First-principles data

Task: estimate the binary-encounter-Bethe (BEB) theory on G0W0 levels//ωB97X-D3(BJ) result for gaseous Ta(NtBu)Br3 (name: tribromo(tert-butylimido)tantalum) (remark: not checked against measurements).
Answer: σ_max (total electron-impact ionization) 30.8 Å² and electron kinetic energy at the ionisation cross-section peak (E_peak) 67 eV

Task: estimate the rev-vdW-DF2 result for the reaction Al(CH3)3* → Al(CH3)2* + CH3* on Al/Sc-terminated Al3Sc(111) precovered with 2.5 (MeCp) per nm² (2.03 nm² cell) (remark: this method puts whole depositions too far uphill; the surface itself rearranges; may include a further rebuilding of the surface).
Answer: ΔE of reaction with adsorbates at infinite separation -0.05 eV

Task: estimate the ωB97M-V/SMD//B3LYP-D4 result for the aqueous TiF3-OTi(OH)3 + OH⁻ reaction (Ti–O cleavage, TiO2 cluster model) (3 further explicit waters, etchant at 1 mol/L, hydrolysis) (remark: this method missed its lab check; the change with temperature is unreliable; rough, as its top isn't a saddle; the metal has fewer neighbors than in many solids, so may react far more easily than its film; the metal may hold too few waters; ωB97M-V's barriers on metals are below measured ones; forms with a further bridge, which can be much lower, were left out).
Answer: Gibbs free energy barrier at 80 °C (largest rise from the reactants or any preceding minimum) 29.1 kJ/mol and log10 of the Eyring rate constant per bond (s⁻¹) at 80 °C and 1 M etchant 8.6

Task: estimate the ωB97X-D3(BJ) result for gaseous PtF(acac) (name: (acetylacetonato)fluoroplatinum).
Answer: Pt Hirshfeld charge 0.42 e, F Hirshfeld charge -0.37 e and net Hirshfeld charge on the acetylacetonato ligand -0.05 e

Q: What does rev-vdW-DF2 give for Pt_2 on single-layer MoSe2 (lowest form found, unreacted with the surface) (remark: the same calculation in r2SCAN+rVV10 missed its lab check; the flat form isn't level)?
A: The energy gain per atom on clustering of isolated adatoms (positive if clustering is favorable) is 0.14 eV, the E_detach (one atom to an isolated adatom) is 0.27 eV and the energy per atom above the bulk-metal reference is 2.83 eV.

Q: What does r²SCAN+rVV10 give for one Nb adatom on F/TiN(111) (θ_F = 1 ML, F on the sites of the next N layer) (including any reaction with the surface) (remark: this method missed its lab check; it reacts with the surface, and a lower structure may well be missing; an idealized termination)?
A: The single-atom adsorption strength relative to the gas-phase atom (higher = more strongly bound) is 2.60 eV.

Q: What does RPBE//rev-vdW-DF2 give for the reaction Pt(CH2CHCH2)2* → Pt(CH2CHCH2)(CH2CHCH)* + H* on Si-terminated PtSi(011) (axes b < a < c) precovered with 3.8 CH3 per nm² (1.58 nm² cell) (remark: the barrier may be too high, as the path starts above the reactants' lowest state; the layer rearranges into a higher form than its reference, and a lower one may exist; the barrier may be too low, as DFT didn't follow the whole path)?
A: The Ea,app (from the gas-phase reactant) is 1.12 eV and the transition-state destabilization relative to the clean surface, both energies referenced to the gas (positive = less stable) is 2.58 eV.

Q: What does HSE06 on r²SCAN geometries give for an O atom (bonded to 3 Ga; 2.70 Å from the defect) at an O vacancy (charge 0; the missing O was bonded to 3 Ga; nearest metals Ga at 1.6 Å, Ga at 1.8 Å, Ga at 2.1 Å, Ga at 3.1 Å and Ga at 3.3 Å) in amorphous Ga2O3 (a-Ga2O3) (remark: such values missed their lab check; a learned potential made the glass)?
A: The ¹⁷O quadrupole coupling C_Q (eQV_zz/h) is 6.20 MHz.

Task: estimate the HSE06 on r²SCAN geometries result for a Zn atom (bonded to 4 O; 2.57 Å from the defect) at interstitial H (charge +1; as a hydroxyl; nearest metals Zn at 2.4 Å, Zn at 2.4 Å, Zn at 2.6 Å, In at 2.6 Å and In at 2.9 Å) in a-InZnO (In:Zn = 1:3) (remark: such values missed their lab check; a learned potential made the glass).
Answer: electric quadrupole interaction constant C_Q(⁶⁷Zn) 23.3 MHz

Q: What does LC-ωPBE-D3(BJ)/SMD//B3LYP-D4 give for the aqueous cleavage of the Si-Ge bond of Si(OH)3-GeH3 (a cluster model of SiGe) by water (helped by H3PO4) (3 further explicit waters, etchant at 1 mol/L, associative path) (remark: this method missed its lab check; the change with temperature is unreliable; ωB97M-V's barriers for Ge and SiGe are far above those from measured etch rates)?
A: The log10 of the Eyring rate constant per bond (s⁻¹) at 80 °C and 1 M etchant is -4.0 and the log10 of the Eyring rate constant per bond (s⁻¹) at 160 °C and 1 M etchant is -2.9.

Task: estimate the r²SCAN result for interstitial F complexed with a substitutional Zn impurity (F_{i}–Zn_{Si}) in silicon (in its lowest form at each charge).
Answer: algebraically smallest eigenvalue of Pij, the elastic dipole tensor, in the 0 charge state (positive if the crystal expands) 1.3 eV, median of the three elastic dipole tensor eigenvalues for the defect with charge 0 (positive when the crystal tends to expand) 9.2 eV and maximum eigenvalue of the elastic dipole tensor Pij for q = 0 (positive = expansive) 16.1 eV

Task: estimate the r²SCAN+rVV10 result for SiMe3(NHSiMe3) adsorbed on hydroxylated monoclinic HfO2(001), with 7.6 bridging OH per nm² (coverage 0.95 per nm², intact).
Answer: shortest bond length between an H atom of the adsorbate and an Hf atom of the surface 2.75 Å, O-H(surf)···N hydrogen bond length (shortest, H···N) 1.95 Å and largest Δr(N–H) upon adsorption 0.014 Å

Task: estimate the HSE06 on r²SCAN geometries result for Sn_i in a-C:H with 36 at.% H (charge 0, mean over cells' lowest sites) (remark: not checked against measurements; the glass is a bond-switching model).
Answer: solution energy (atomic Sn reference) -1.46 eV

Task: estimate the rev-vdW-DF2 result for Nb_4 on clean GaN(10-10) (lowest form found, unreacted with the surface) (remark: the same calculation in r2SCAN+rVV10 missed its lab check; the program warned about an electronic state; the flat form isn't level).
Answer: per-atom atomization energy of the supported cluster, to free atoms and the bare surface 5.85 eV

Q: What does PBEsol ΔSCF on r²SCAN+rVV10 geometries give for a Ti atom (bonded to 4 O, and to Rh of the surface) of intact adsorbed Ti(OMe)4 on bare Rh(111) surface (coverage 1.01 per nm²) (remark: its lab check passed, but had no case like this; its calibration, in a metal, may not carry over; less sure for a transition metal in a compound)?
A: The Ti 2p3/2 core-level binding energy relative to EF (calibrated against one experimental peak) is 455.25 eV.

Task: estimate the r²SCAN+rVV10 result for the reaction Al* + 3 F* + 2 N2H4(g) → Al vacancy + AlF3(N2H4)2(g) at a top Al atom (originally bonded to 5 F) on α-AlF3(01-12) at its fivefold site (1.92 nm² cell) (remark: not checked against measurements).
Answer: overall energy of reaction per atom etched 2.66 eV

Task: estimate the PBEsol on HSE06 geometries result for an O-on-N substitution complexed with a Li-on-Al substitution (O_{N}–Li_{Al}) in aluminum nitride (charge +1, spin 1, about Cs symmetry, nucleus: N with 3 Al at 1.89 to 1.92 Å and 1 Li at 2.17 Å, with the most spin, mean of 2 alike).
Answer: isotropic ¹⁴N hfcc 6.18 MHz, axial part b of the ¹⁴N hyperfine interaction (A∥ = a_iso + 2b) 12.6 MHz, ¹⁴N nuclear quadrupole coupling constant 3.96 MHz and Voronoi atomic spin population ρ 0.558 electrons

Task: estimate the ωB97M-V/SMD//B3LYP-D4 result for Ti–N bond scission by H3PO4(aq) in the TiF3-NHTi(OH)3 cluster model of an oxidized Ti nitride surface (3 further explicit waters, etchant at 1 mol/L, a path on which the metal first binds the new group) (remark: this method missed its lab check; no saddle was found, so a constrained structure stands in for it; includes the metal's uptake of water; the metal may hold too few waters; forms with a further bridge, which can be much lower, were left out).
Answer: relative electronic energy of TS2 (Ti-N scission, separated reactants as zero) -157.5 kJ/mol

Task: estimate the r²SCAN on r²SCAN+rVV10 geometries result for the reaction Si-N + HCl → Si-Cl + H-N of one molecule with one Si-N bond in non-crystalline Si4O5N2 (at one 1.71 Å bond picked as typical, with the attacked Si bonded to 1 O and 3 N, and the leaving N to 3 Si at angles of 113° and 119° to the bond) (remark: not checked against measurements; a learned potential made the glass).
Answer: energy of the unreacted molecule adjacent to the bond vs. the isolated molecule and guest-free glass 0.38 eV

Task: estimate the r²SCAN+rVV10 result for P42/nmc tetragonal ZrO2, Al on 12.5% of cation sites, compensating O vacancies on 3.12% of O sites (clamped to the polar phase's (111) plane at +2% biaxial strain, in its own lowest orientation, one quasi-random Zr28Al4O62 cell) (remark: the tetragonal cell is distorted, and is tetragonal only on average).
Answer: ⟨Z*⟩ of Al 3.21 e, ⟨Z*⟩ of Zr 5.26 e and ⟨Z*⟩ of O -2.58 e

Q: What does HISS give for an O vacancy with 2 N in place of 2 O beside it near the interface of amorphous Al2O3 on amorphous SiO2 (1.2 Å into the amorphous Al2O3 from interface 1) (remark: one site in one model; the glass itself may hold the carrier; the same calculation in HSE06 missed its lab check)?
A: The +3/+2 trap level above the valence band edge of amorphous Al2O3 is 0.82 eV.

Task: estimate the r²SCAN with a full core hole result for an O atom (neighbours In at 2.07 Å (which has 5 O), In at 2.13 Å (5 O), In at 2.13 Å (5 O), In at 2.22 Å (5 O)) in a-InZnO (In:Zn = 5:1) (defect-free, quenched sample 7, 1 eV broadening, energy scale calibrated to ZnO's measured peak) (remark: not checked against measurements; a learned potential made the glass).
Answer: absolute height of the 1st of 3 peaks in the oxygen K-edge absorption spectrum 1.05 Mb, O K-edge absorption cross section at the 2nd of 3 peaks 0.70 Mb and O K-edge XANES intensity at the top of peak 3 of 3 (as a cross section) 0.79 Mb

Q: What does LAK with a full core hole on r²SCAN geometries give for an O atom (neighbours Ga at 1.93 Å (which has 5 O), In at 2.11 Å (6 O), In at 2.18 Å (5 O); 1.87 Å from the defect) at an O vacancy (charge +2; the missing O was bonded to 3 In and 1 Ga; nearest metals Ga at 2.1 Å, In at 2.2 Å, In at 2.6 Å, In at 2.6 Å and Ga at 3.3 Å) in a-InGaO (In:Ga = 2:1) (1 eV broadening, energy scale calibrated to ZnO's measured peak) (remark: such values missed their lab check; a learned potential made the glass)?
A: The X-ray absorption onset E_onset at the O K edge (0.25 Mb criterion) is 531.51 eV, the O K-edge XAS centroid (528–548 eV) is 538.39 eV, the O K-edge XAS peak position (1st of 3 peaks) is 534.1 eV, the hν at the 2nd of 3 O K-edge absorption maxima is 539.3 eV and the E_peak (O K-edge absorption, peak 3 of 3) is 545.9 eV.

Q: What does HSE06 give for an O vacancy complexed with a Ga-on-Ti substitution (V_{O}–Ga_{Ti}) in rutile titanium dioxide (space group P42/mnm) (charge 0, spin 1/2, about C1 symmetry, nucleus: Ti with 6 O at 1.86 to 2.03 Å, 2.83 Å from the atom with the most spin) (remark: hardly checked against measurements for such a metal; the defect's images may have set the spin's place; the orbital term is left out, and may be large)?
A: The axial component of the ⁴⁷Ti hyperfine tensor, (A∥ − a_iso)/2 is -1.16 MHz.